excess argon atom in a-Ti37Al27C36, arithmetic mean over the sampled cells, lowest-energy position
functional: r²SCAN
remark: a most stable site has a host atom moved to another place, and a lower one may have been missed; a learned potential made the glass
closest host-atom distance from Ar: 2.67 Å
coordination of Ar: 7